Simulation summary

When MoTe$_{4}$Br (space group P$\bar{1}$) (pressurized to 2 GPa) is calculated with r²SCAN+D3(BJ), the lattice constant a is 6.778 Å, the b is 7.627 Å, the unit cell dimension c is 7.642 Å, the mass density is 6.702 g cm⁻³, the mean NN distance is 2.747 Å and the shortest center-to-vertex distance in the Br coordination polyhedron is 2.933 Å. When InAl$_{3}$O$_{6}$ (space group R3) ((0001)-plane biaxial strain: -2%) is calculated with DFT-PBEsol, the lattice constant a is 4.865 Å, the unit cell dimension c is 13.49 Å, the mass density is 5.254 g cm⁻³, the mean NN distance is 1.878 Å, the shortest center-to-vertex distance in the In coordination polyhedron is 2.046 Å and the maximum distance from In to its first-shell neighbors is 2.264 Å. We ran DFT-PBE on Li$_{2}$BiSbS$_{4}$ (space group Pmma) (pressurized to 0.5 GPa) and found that its lattice constant a is 5.572 Å, its b is 5.364 Å, its unit cell dimension c is 11.18 Å, its mass density is 4.700 g cm⁻³, its mean NN distance is 2.682 Å and its shortest center-to-vertex distance in the Bi coordination polyhedron is 2.682 Å. In the lab, BiF3 (Fm-3m) shows a = 5.853 Å (cubic) and a density of 8.3 g/cm³ (cubic, 298 K). When cubic BiF$_{3}$ is calculated with DFT-PBE, the lattice constant a is 5.781 Å, the mass density is 9.142 g cm⁻³ and the mean NN distance is 2.503 Å.